Pb hopping along Si⁰-Ge(for Si²⁺)-O at a rough Si(001)/SiO2 interface (entry 3: Si-Si 2.34 Å, Si-O-Si 128°) at +2.5% strain | HSE06 | E_final − E_initial for the jump: -1.62 eV
O₂ on an initially clean platinum (111) face | BEEF-vdW (VASP) | O₂ dissociation activation energy E_a: 0.00 eV | O₂ dissociative chemisorption energy: -1.78 eV | work function before O₂ adsorption: 5.91 eV
Σ13(320) grain boundary in Mo with vacancies at both the loose site and the tight site | r²SCAN (our DFT code, on a learned potential's structure, mesh ang: 32, relaxed ang: 6.5) | grain boundary segregation energy per defect: -1.82 eV | grain boundary formation energy: 3.113 J m-2
(10-11) ruthenium grain boundary with the atom at the spacious site removed | r2SCAN | grain boundary segregation energy per defect: 0.0400 eV | excess volume ΔV/A: 0.934 Å | specific resistance AR: 0.57 fΩ m²
germanium diffusion via the Si⁰–Si²⁺–O pathway at the -0.1% strained SiO₂/Si(110) interface (model D, entry 25, d(Si–Si) = 2.35 Å, ∠Si–O–Si = 134°) | HSE06 (CP2K, on a learned potential's structure, auxiliary basis: admm-tz2p, mesh: 2, spin orbit: False) | defect formation energy E_form, taking the atom in crystalline silicon as the reference: 2.27 eV
O–Si(IV)–O migration pathway of sodium at the interface between Si(001) and SiO₂ for charge state +1 (structure B strained by -1.5%, around site 15, Si–O–Si bridges of 143° and 135°) | HSE06 (CP2K, on relaxed structures, auxiliary basis: admm-tz2p) | migration barrier: 0.0300 eV
interfacial Sb hopping in Si(110)/SiO₂ (model A, path Si⁰-Si¹⁺-O, entry 60: r(Si-Si) = 2.45 Å, θ(Si-O-Si) = 150°) | HSE06 | migration barrier: 1.15 eV
+3%-strained Mo(1 ML)/Pt(111) surface with adsorbed oxygen | r²SCAN (VASP, free layers: 2, layers: 4) | E_ads(O) at 1/4 ML: -4.69 eV | ω_⊥ of adsorbed O at θ = 1/4 ML: 505 cm-1
Σ9(221) grain boundary in Rh with H in hole 1 and S in hole 3 and H for its roomy atom and P for its tight atom | r2SCAN | grain boundary segregation energy per defect: -0.76 eV | excess volume ΔV/A: 1.76 Å
O/Ir(111) (ε = +2%) | HSE06 (our DFT code, free layers: 2, k points: 16, layers: 6) | E_ads(O) at 1/4 ML: -1.78 eV | work function change at 1/4 ML: 0.23 eV
S in a void of the film (site 1, with 1 Ti, 3 Ge and 2 Si as neighbours) at a contact of amorphous Ti0.50(Si,Ge)0.50 on Si0.5Ge0.5, sample 3 | r²SCAN (our DFT code, on VASP's structure, k points: 4) | segregation energy with respect to a bulk site: -2.23 eV | ΔSBH for electrons: 0.102 eV
B-on-Ge substitution with 5 Ti and 3 Ge neighbours in the film of the a-Ti₀.₅₀Ge₀.₅₀-on-Ge contact (site 5, sample 3) | r²SCAN (VASP, relaxed, k points: 4) | segregation energy with respect to a bulk site: 0.27 eV | ΔSBH for electrons: -0.210 eV | ΔV (doped − undoped): -8.52 Å3
phosphorus interstitial at site 2 (3 Ti and 5 Si neighbours) in an amorphous Ti₀.₅₀Si₀.₅₀ contact layer on silicon (sample 23) | HSE06 (VASP, unrelaxed, k points: 2) | segregation energy with respect to a bulk site: 2.43 eV | ΔSBH for electrons: 0.069 eV
O₂ on an initially clean cobalt (0001) face | r²SCAN (our DFT code, free layers: 2, k points: 16, layers: 6) | O₂ dissociation activation energy E_a: 0.00 eV | O₂ dissociative chemisorption energy: -5.27 eV | work function before O₂ adsorption: 4.99 eV
S hop in model B, entry 45 (Si(001)/SiO₂ interface, path Si(0)-Si(+2)-Ge with substitutional Ge_O, r(Si-Si) = 2.33 Å, θ(Si-O-Si) = 149°) at ε = +0.4% | r²SCAN (VASP, on a learned potential's structure, mesh: 2, spin orbit: False) | defect formation energy E_form, taking the atom in crystalline silicon as the reference: -1.21 eV
S-doped Rh Σ5(210) GB (interstitial site 1) | LDA (VASP, on a learned potential's structure, mesh ang: 32) | grain boundary segregation energy per defect: -2.04 eV
O* on Rh_ML/Tc/Rh(111) | the mean of r²SCAN and BEEF-vdW | E_ads(O) at 1/4 ML: -1.74 eV | differential E_ad of O (θ from 1/4 to 1/2 ML): -1.04 eV | energy change ΔE for reversing the order of the top two layers beneath an oxygen adlayer: -0.37 eV/atom
insertion SiH₂ + H₃Si–OSiH₃ → H₃Si–SiH₂–OSiH₃ | CCSD(T) (PySCF, basis: cc-pV(T+d)Z) | insertion activation energy ΔE‡: -17.79 kJ/mol
wide sample 8 of the contact of amorphous Ti₀.₅₀Si₀.₅₀ on silicon with Si replaced by S at plane 4, site 6 (4 Si neighbours) | a tunnelling model on HSE06 + spin-orbit coupling | log10(ρc [Ω·cm²]): -9.33
Sb-for-Si substitution at plane 3, site 4 (4-fold coordinated by Si) in a-Ti₀.₅₀Si₀.₅₀-on-Si contact sample 14 | HSE06 + spin-orbit coupling | segregation energy with respect to a bulk site: -0.75 eV | ΔSBH for electrons: -0.114 eV
B hopping along Si²⁺-Si³⁺-O at a Si(110)/SiO2 interface, model E (entry 42: Si-Si 2.34 Å, Si-O-Si 141°) with charge +1 | r²SCAN (VASP, relaxed, arrangements: 3, mesh: 3) | E_final − E_initial for the jump: -0.260 eV
P-for-Si substitution at plane 4, site 2 (4-fold coordinated by Si) in a-Co₀.₅₀Si₀.₅₀-on-Si contact sample 2 | r²SCAN (our DFT code, on VASP's structure) | segregation energy with respect to a bulk site: -0.57 eV | ΔSBH for electrons: -0.840 eV
B-for-Si substitution at plane 4, site 2 (4-fold coordinated by Si) in a-Ti₀.₅₀Si₀.₅₀-on-Si contact sample 5 | r2SCAN | ΔV (doped − undoped): -11.0 Å3 | residual energy after dopant removal: 0.00083 eV | magnitude of the residual volume change after removing the dopant: 0.12 Å3
F2(HO)Si-OH | MP2 (PySCF, basis: jun-cc-pV(Q+d)Z) | ΔE for the reaction with one F atom: -1.148 eV